Crystal; Space group; System; Theory; Solution energy of As on the N site [eV]; Heat of solution of arsenic on the nitrogen sublattice at the solubility limit [eV]; Change in supercell volume on replacing one nitrogen atom with arsenic [Å3]
HfTaN2; Pbcm; dilute limit of As doping; r2SCAN meta-GGA; 3.42; 4.31; 15.1